With PBE+D3(BJ), we obtain for an isolated sheet of rhombohedral tungsten(IV) sulfide (2 layers thick) (remark: doubtful) an E_vac − E_CBM of 3.92 eV. With HSE06@PBE, we obtain for an isolated sheet of 6H-plumbous iodide (2 layers thick) an E_vac − E_CBM of 3.60 eV. In the lab, In2O3 (Ia-3) shows an electron affinity of 4.5 eV. With r2SCAN, we obtain for corundum-type diindium trioxide (0001) (space group R-3c) (9.8 Å thin film) an E_vac − E_CBM of 4.90 eV. Calculations on orthorhombic MgZn3O4 (010) (space group Amm2) (7.9 Å thin film) with PBE yield an E_vac − E_CBM of 5.80 eV. When ZrO2 (phase not stated) is measured, the electron affinity is 2.07 eV. Calculations on orthorhombic-II zirconium(IV) oxide (001) (9.7 Å thin film) with PBE0@PBE yield an E_vac − E_CBM of 2.94 eV. With HSE06@PBE, we obtain for an isolated sheet of rhombohedral gallium monotelluride (GaTe) (space group R3m) (1L) an E_vac − E_CBM of 3.57 eV. Calculations on the (11-20) surface of GaAlNP (space group P3m1) (5.3 Å film) with PBEsol+D3 yield an E_vac − E_CBM of 4.41 eV. With r²SCAN+rVV10, we obtain for a sheet of PbSnI6 (space group R3) (2 layers) an E_vac − E_CBM of 5.35 eV. Measurements on TiO2 (rutile, P42/mnm) find an electron affinity of 4 eV. Calculations on the (10-11) surface of TiO2 (space group P3221) (3.9 Å film) with vdW-DF-cx yield an E_vac − E_CBM of 4.83 eV. Calculations on monoclinic InGaN2 (010) (space group Cm) (8.5 Å thin film) with PBE yield an E_vac − E_CBM of 4.75 eV. Calculations on a (0001) surface slab of cadmium metastannate (CdSnO3) (thickness ≈ 15 Å, indices referred to the ordered cell, Mg substituted for the outermost Cd) with LDA yield an E_vac − E_CBM of 4.71 eV. In the lab, MgO (Fm-3m) shows an electron affinity of 0.85 eV. Calculations on the (10-10) surface of wurtzite MgO (space group P63mc) (5.7 Å film) with TPSS yield an E_vac − E_CBM of 2.43 eV. Calculations on an isolated sheet of trigonal HfSSe (space group P3m1) (4 layers thick) with HSE06@PBE (remark: doubtful: the k-mesh, or the interpolation on it, may be too coarse) yield an E_vac − E_CBM of 4.73 eV. Calculations on rhombohedral Al2NP (11-20) (space group R3m) (8.6 Å thin film) with PBE yield an E_vac − E_CBM of 4.42 eV. Calculations on an isolated sheet of 2H-tungsten(IV) telluride (3 layers thick) with PBE yield an E_vac − E_CBM of 3.68 eV. With PBE, we obtain for tetragonal LiBaGaP2 (100) (space group I-4m2) (7.9 Å thin film) an E_vac − E_CBM of 3.67 eV.